Simulation summary

Compound & Symmetry & System & Theory & Remark & Result \\
\hline
Sn4Ge3Si5 & Cm & +3% (100) biaxial strain & MS2 & - & mean atomic volume 28 Å³ per atom \\
SrPd2As2 & P4/nmm & - & WC & doubtful: it includes the strain energy of another functional's geometry & heat of formation -0.8 eV/atom \\